DFT results

formula & space group & case & theory & remark & result \\
\hline
RbC4N5 & P21/c & carbon vacancy, Wyckoff position 4e at (0.45, 0.74, 0.65) & r2SCAN with HSE06 band edges & - & unpaired electrons (charge +1) 1; unpaired electrons (charge 0) 2; unpaired electrons (charge -1) 1 \\
Ba2WO3F4 & Cc & native oxygen interstitial & r2SCAN with HSE06 band edges & - & unpaired electrons (charge +2) 2; unpaired electrons (charge +1) 1; unpaired electrons (charge 0) 0.00; unpaired electrons (charge -2) 0.00 \\
AgCdAlTe3 & Cm & cadmium vacancy & r2SCAN+rVV10 with HSE06 band edges & further charges may be stable & unpaired electrons (charge -1) 1; unpaired electrons (charge -2) 0.00 \\
corundum-type Mg4Ta2O9 & - & oxygen vacancy, 6f site at (0.29, 0, 0.25) & r2SCAN with HSE06 band edges & further charges may be stable & unpaired electrons (charge +2) 0.00; unpaired electrons (charge +1) 1; unpaired electrons (charge 0) 0.00 \\